At the rev-vdW-DF2 level, Ru(CH3)F4 adsorbed on the Al-terminated RuAl(100) surface shows a shortest Ru–Al bond length between adsorbate and surface of 2.72 Å, a shortest F–Al bond length between adsorbate and surface of 1.79 Å, a r(Ru–C) within the adsorbate of 2.06 Å, a r(C–H) within the adsorbate of 1.10 Å and a r(Ru–F) within the adsorbate of 2.13 Å.